First-principles data

compound; symmetry; system; theory; remark; result
an O vacancy near the interface of SiO2 on GaN(1-100); -; 0.7 Å into the amorphous SiO2 from interface 1, total charge 0, reaction: the O vacancy + H2 → 2 H on its cations; r²SCAN + harmonic transition-state theory; "one path at one site in one model; an end point may not be fully relaxed; more than one step, with one saddle converged; only H's modes are counted; no tunnelling; not checked against measurements"; "H/D KIE for the forward step at 125 °C 2.1; H/D KIE for the forward step at 400 °C 2.0"
shorted metal-ferroelectric-metal structure of Pca2_1 Hf0.5Zr0.5O2(001) with Mo(110) as top and bottom electrodes; -; thickness 8 cation layers, ordered alloy, bcc-Mo strained to the film's in-plane lattice, single domain, abrupt interfaces, cubic fluorite as the polarization reference, top interface enriched by 1/6 O per outermost cation, polarization pointing down; TASK on r²SCAN+rVV10 geometries; not checked against measurements; electric field in the film perpendicular to the interfaces (positive in the polarisation direction) 1.3 MV/cm
outward F diffusion at RhAl(110) (Al/Rh termination); -; the most weakly bound atom of an adsorbed layer of 10.6 F atoms/nm² (8 per cell), with the others left on the surface, from its most stable site 2.15 to 4.3 Å deep to that on the surface; rev-vdW-DF2 + harmonic transition-state theory; "not checked against measurements; the layer reconstructs the surface, and other reconstructions may be lower; metastable, as a structure with a displaced host atom lies over 1 eV lower"; "log₁₀[k(200 °C)/s⁻¹] 10.4; log₁₀[k(300 °C)/s⁻¹] 10.8; log₁₀[k(400 °C)/s⁻¹] 11.0"
tetragonal (P42/nmc) HfO2:Sc with Sc at a cation-site fraction of 6.25% and compensating V_O at an O-site fraction of 1.56%; -; epitaxially strained to the (111) plane of the polar phase at 0% biaxial strain, in its own lowest-energy orientation, single Hf30Sc2O63 SQS; r²SCAN+rVV10; the tetragonal cell is distorted, and is tetragonal only on average; mean bond length of scandium atoms 2.131 Å
gaseous LuH; -; name: lutetium monohydride; binary-encounter-Bethe (BEB) theory on G0W0 levels//ωB97X-D3(BJ); not checked against measurements; "σ_ion (total, electron impact, 8 eV) 0.571 Å²; σ_ion (total, electron impact, 10 eV) 1.36 Å²; σ_ion (total, electron impact, 12 eV) 2.25 Å²; σ_ion (total, electron impact, 15 eV) 3.35 Å²; σ_ion (total, electron impact, 20 eV) 4.59 Å²; σ_ion (total, electron impact, 30 eV) 5.82 Å²"
hydroxylated bixbyite Y2O3(111), with 3.1 bridging OH per nm²; -; "band of the bend of OH bonded to three Y (the lower in wavenumber of 2 such; 2 modes per cell) at the reacting site before the step O-H* + MoO2Cl2 → O-MoO2Cl* + HCl, 1.9 nm² cell"; rev-vdW-DF2; such values missed their lab check in r2SCAN+rVV10; intensity-weighted band center in the harmonic approximation 510 cm⁻¹
wurtzite CdS, space group P6₃mc (No. 186), doped with Cl at 2.78% of the S sites (5.5×10^20 cm^-3); -; ordered doping with neutral centers, lattice parameters constrained to undoped r2SCAN+rVV10 values, excluding spin-orbit coupling; r2SCAN; the same calculation in HSE06 missed its lab check; "εF − εv 2.557 eV; increase in the optical gap ΔEg,opt 1.042 eV; electron optical effective mass 0.379 m_e; bare plasma frequency ωp 1.42 eV"
ruthenium; Fm-3m, no. 225; stretched along [211], otherwise unconstrained; r2SCAN; past the first instability in r2SCAN; "deformation energy ΔE at 20% strain in tension 524.5 meV atom⁻¹; deformation energy ΔE at 21.2% strain in tension 570.2 meV atom⁻¹; deformation energy ΔE at 22.5% strain in tension 614.3 meV atom⁻¹"
HfZrO4; Pc; Si on Hf's site next to a vacancy of O, on the O site with 2 Hf + 1 Zr neighbours at a mean 2.11 Å, net spin 0 μB at charge 0 and 1 μB at charge -1, in a metastable form at charge 0; r2SCAN; such values missed their lab check; E_rel (q = 0, from the q = -1 geometry) 0.97 eV
an extra V atom in amorphous WSi2; -; relaxed from the largest voids, mean over sites; r2SCAN; a learned potential made the glass; "V Bader charge at the local minimum 0.89 e; VB(V), relaxed site 10.4 Å3; magnetic moment of V at rest 0.9 μ_B; distance from V to its nearest neighbor at rest 2.40 Å"
the reaction HCN* → CH* + N* on Al/Cu-terminated η2-CuAl(001) (axes b < c < a); -; -; r²SCAN+rVV10//rev-vdW-DF2; "the same calculation in rev-vdW-DF2 missed its lab check; the barrier may be too low, as DFT didn't follow the whole path"; "reaction barrier measured from the adsorbed reactant 1.67 eV; transition-state energy referenced to the vapor-phase reactant 0.32 eV"
alpha-Al2O3; R-3c; interstitial Rh, charge 0, spin 1/2, about C1 symmetry, nucleus: O with 4 Al at 1.89 to 2.01 Å and 1 Rh at 2.41 Å, 2.41 Å from the atom with the most spin; PBEsol on HSE06 geometries; -; "isotropic part of the ¹⁷O hyperfine tensor -43.4 MHz; anisotropic ¹⁷O hyperfine coupling constant b (A∥ = a + 2b) -8.15 MHz; Voronoi spin population of the atom 0.054 electrons"
the product complex of the gas-phase abstraction TaH3Cp2 + F → TaH2Cp2 + HF; -; doublet; ωB97X-D3(BJ); -; "d(Ta–H) for the bond broken by the reaction 2.68 Å; tantalum-hydrogen bond order from Mayer analysis for the bond that the reaction breaks 0.08; F–H distance (bond formed in the reaction) 0.96 Å; F-H MBO (bond formed on reaction) 0.85"
niobium disilicide; P6_222, no. 180; Fe dissolved, element-rich limits at μi = μi(pure element) or where a vacancy formation energy reaches zero, other compounds neglected; RPBE on r²SCAN geometries; not checked against measurements; "equilibrium Ea for interstitial diffusion from the ground-state site, Nb-rich 3.01 eV; equilibrium Ea for interstitial diffusion from the ground-state site, Si-rich 3.34 eV"
a-In-Ga-O (cation ratio In:Ga = 1:5); -; "H atom (neighbours In at 1.72 Å (which has 5 O); nearest O at 2.34 and 2.51 Å) at interstitial H (charge -1; as H on metal; nearest metals In at 1.7 Å, Ga at 2.3 Å, Ga at 2.7 Å, Ga at 2.9 Å and Ga at 3.0 Å)"; r2SCAN; "such values missed their lab check, which had only other elements; a learned potential made the glass; usually not the lowest form at this charge; includes a lasting rearrangement of the glass"; "nuclear quadrupole coupling constant C_Q of ²H 0.069 MHz; quadrupole asymmetry parameter η 0.08"
alpha-quartz silica; P3_221, no. 154; nearest-neighbor Ga_Si–K_i pair, charge +1, spin 1/2, about C1 symmetry, nucleus: Si with 4 O at 1.59 to 1.63 Å, 3.89 Å from the atom with the most spin; PBEsol on HSE06 geometries; HSE06, which gave the structure, may spread the hole too far; Voronoi spin population of the atom 0.000 electrons
single zinc adatom at an A-type step, with its square microfacet, on Ag(111); -; -; r²SCAN+rVV10; -; adatom energy at the step bottom relative to the terrace -0.528 eV
amorphous 1:1:2 indium-gallium-zinc oxide; -; Zn atom (bonded to 4 O at 1.98 to 2.18 Å), pristine, quenched model 8; LAK on r²SCAN geometries; "such values missed their lab check; a learned potential made the glass"; electric quadrupole interaction constant C_Q(⁶⁷Zn) 18.7 MHz
β-silicon nitride; -; nearest-neighbor Hf_Si–Hf_Si pair, charge -1, spin 1/2, about C1 symmetry, nucleus: N with 2 Si at 1.67 to 1.68 Å and 1 Hf at 2.02 Å, 2.02 Å from the atom with the most spin; r²SCAN on HSE06 geometries; in a test radical the isotropic part was over 25% off the all-electron value; "isotropic part of the nitrogen-14 hyperfine tensor 10.4 MHz; nitrogen-14 anisotropic hyperfine parameter (A∥ − a)/2 1.95 MHz"
Rh2Si; Pnma, no. 62; Co2Si-type, b < a < c, uniaxial tension along [100], all other stress components relaxed; r2SCAN; -; "deformation energy ΔE at 1% strain in tension 0.3 meV atom⁻¹; deformation energy ΔE at 2.5% strain in tension 2.1 meV atom⁻¹; deformation energy ΔE at 5% strain in tension 7.9 meV atom⁻¹; deformation energy ΔE at 7.5% strain in tension 16.5 meV atom⁻¹; deformation energy ΔE at 10% strain in tension 27.9 meV atom⁻¹; deformation energy ΔE at 12.5% strain in tension 42.3 meV atom⁻¹"
reaction CoCp(CO)2* → CoCp(CO)* + CO* on Si-terminated CoSi2(111) precovered with 3.4 (Cp) per nm²; -; 1.49 nm² surface supercell; harmonic transition-state theory on optB88-vdW//rev-vdW-DF2; "the same calculation in rev-vdW-DF2 missed its lab check on clean surfaces' barriers; the barrier may be far too high, as the path may not begin at the reactant's lowest pose; the layer rearranges into a higher form than its reference, and a lower one may exist; the search may have missed a lower arrangement of the layer; may be too fast, as any rise to the separated fragments isn't counted"; "base-10 logarithm of the forward reaction rate constant in s⁻¹ at 200 °C -4.3; base-10 logarithm of the forward reaction rate constant in s⁻¹ at 300 °C -1.7; base-10 logarithm of the forward reaction rate constant in s⁻¹ at 400 °C 0.1; log₁₀ of the reaction probability per gas-surface collision at 300 °C, without blocking by the layer -11.9"
HfO2; Pca21; C on O's site next to F on O's site, charge +2, spin 1/2, on the O site with 3 Hf at a mean 2.10 Å and the O site with 3 Hf at a mean 2.10 Å, about C1 symmetry, nucleus: Hf with 7 O at 2.04 to 2.21 Å and 1 C at 2.85 Å, 2.85 Å from the atom with the most spin; HSE06; the electron may be partly the host's own; "Voronoi spin population of the atom 0.009 electrons; d-orbital spin population in the atom's PAW sphere 0.007 electrons"
the reaction CC(O)CO* → CC(C)O* + O* on Ir(100); -; -; harmonic transition-state theory on optB88-vdW//rev-vdW-DF2; the same calculation in rev-vdW-DF2 missed its lab check on barriers; "base-10 logarithm of the forward reaction rate constant in s⁻¹ at 200 °C -0.6; base-10 logarithm of the forward reaction rate constant in s⁻¹ at 300 °C 1.6; base-10 logarithm of the forward reaction rate constant in s⁻¹ at 400 °C 3.1; base-10 logarithm of the per-site reverse rate constant in s⁻¹ at 300 °C and unit coverages 5.4"
wurtzite AlN; P63mc; Ge on Al's site next to S on N's site, charge +1, spin 1/2, about Cs symmetry, nucleus: S with 3 Al at 2.23 to 2.27 Å and 1 Ge at 2.34 Å, part of the defect, 2.34 Å from the atom with the most spin; r²SCAN on HSE06 geometries; this charge is never the stable one; "³³S quadrupolar coupling constant CQ -6.23 MHz; Voronoi spin population of the atom -0.006 electrons"